We ran r2SCAN + spin-orbit coupling on free holes in orthorhombic Cl3CuRb2 (Pnma, orthorhombic) (remark: The holes are so heavy that they may hop rather than move in bands, which the calculation assumes) and found that its max. power factor/τ (T = 300 K) is 9.8 ×10¹⁰ W/(m K² s), its max. power factor/τ (T = 600 K) is 14 ×10¹⁰ W/(m K² s) and its max. power factor/τ (T = 900 K) is 15 ×10¹⁰ W/(m K² s). When electrons as charge carriers in monoclinic AlLaS4Sr (P2_1/m, monoclinic) is calculated with HSE06 + spin-orbit coupling, the max. power factor/τ (T = 300 K) is 3.1 ×10¹⁰ W/(m K² s), the max. power factor/τ (T = 600 K) is 9.6 ×10¹⁰ W/(m K² s) and the max. power factor/τ (T = 900 K) is 16 ×10¹⁰ W/(m K² s). We ran HSE06 + spin-orbit coupling on electrons in GaTaO4 (Cmmm) and found that its max. power factor/τ (T = 300 K) is 3.9 ×10¹⁰ W/(m K² s), its max. power factor/τ (T = 600 K) is 13 ×10¹⁰ W/(m K² s) and its max. power factor/τ (T = 900 K) is 27 ×10¹⁰ W/(m K² s). When free holes in orthorhombic lithium orthotitanate (Cmcm, orthorhombic) is calculated with r2SCAN + spin-orbit coupling, the max. power factor/τ (T = 300 K) is 26 ×10¹⁰ W/(m K² s), the max. power factor/τ (T = 600 K) is 36 ×10¹⁰ W/(m K² s) and the max. power factor/τ (T = 900 K) is 37 ×10¹⁰ W/(m K² s). When electrons in wurtz-stannite AgCd2GaSe4 (Pmn21) is calculated with r2SCAN + spin-orbit coupling, the max. power factor/τ (T = 300 K) is 1.2 ×10¹⁰ W/(m K² s), the max. power factor/τ (T = 600 K) is 3.4 ×10¹⁰ W/(m K² s) and the max. power factor/τ (T = 900 K) is 6.2 ×10¹⁰ W/(m K² s). We ran r2SCAN + spin-orbit coupling on free holes in double perovskite Ba2BiO6Y and found that its max. power factor/τ (T = 300 K) is 33 ×10¹⁰ W/(m K² s), its max. power factor/τ (T = 600 K) is 57 ×10¹⁰ W/(m K² s) and its max. power factor/τ (T = 900 K) is 71 ×10¹⁰ W/(m K² s). When electrons in Sr2Nb2O7 (Cmc21) is calculated with HSE06 + spin-orbit coupling, the (PF/τ)_max (300 K, abs(S) ≥ 100 μV/K) is 4.8 ×10¹⁰ W/(m K² s). When electrons as charge carriers in orthorhombic calcium scandate (Pnma, orthorhombic) is calculated with HSE06 + spin-orbit coupling, the max. power factor/τ (T = 300 K) is 4.8 ×10¹⁰ W/(m K² s), the max. power factor/τ (T = 600 K) is 13 ×10¹⁰ W/(m K² s) and the max. power factor/τ (T = 900 K) is 21 ×10¹⁰ W/(m K² s). When electrons as charge carriers in monoclinic CuO3Ta (C2/m, monoclinic) is calculated with HSE06 + spin-orbit coupling, the max. power factor/τ (T = 300 K) is 13 ×10¹⁰ W/(m K² s), the max. power factor/τ (T = 600 K) is 12 ×10¹⁰ W/(m K² s) and the max. power factor/τ (T = 900 K) is 9.9 ×10¹⁰ W/(m K² s). We ran r2SCAN + spin-orbit coupling on free holes in orthorhombic Ag2HgS4Si (Pmn2_1, orthorhombic) (remark: The undoped crystal's own electrons and holes change the coefficient by 10 μV/K or more up to 10¹⁸ per cm³ at 900 K, and the second set's often at heavier doping and lower temperature too. Those values hang on the gap, and on giving electrons and holes the same relaxation time. r2SCAN usually makes a gap too narrow. HSE06 gives these bands a gap of 1.65 eV) and found that its max. power factor/τ (T = 300 K) is 5.7 ×10¹⁰ W/(m K² s), its max. power factor/τ (T = 600 K) is 16 ×10¹⁰ W/(m K² s) and its max. power factor/τ (T = 900 K) is 25 ×10¹⁰ W/(m K² s). We ran r2SCAN + spin-orbit coupling on free holes in tetragonal AsBaFZn (P4/nmm, tetragonal) (remark: The undoped crystal's own electrons and holes change the coefficient by 10 μV/K or more up to 10¹⁸ per cm³ at 600 K and up to 10¹⁹ at 900 K, and the second set's often at heavier doping and lower temperature too. Those values, of which some even have their sign reversed, hang on the gap, and on giving electrons and holes the same relaxation time. r2SCAN usually makes a gap too narrow. HSE06 gives these bands a gap of 0.91 eV) and found that its (PF/τ)_max (300 K, abs(S) ≥ 100 μV/K) is 7.2 ×10¹⁰ W/(m K² s). We ran HSE06 + spin-orbit coupling on electrons in BaAgSb (P63/mmc) and found that its (PF/τ)_max (600 K, abs(S) ≥ 100 μV/K) is 34 ×10¹⁰ W/(m K² s).